{"formula": "cesium lithium vanadium telluride (Cs2Li2VTe4)", "sg": "C222, No. 21", "xc": "r2SCAN+rVV10", "states at Fermi level with spin-orbit coupling [per eV per atom]": 0.18}
{"formula": "manganese nickel silicide (Mn3Ni2Si)", "sg": "Fd-3m, No. 227", "xc": "r²SCAN", "plasma frequency [eV]": 1.78, "rms Fermi velocity [×10⁵ m/s]": 1.69, "resistivity times mean free path [×10⁻¹⁶ Ω m²]": 29.4, "spin polarisation of current [%]": 7}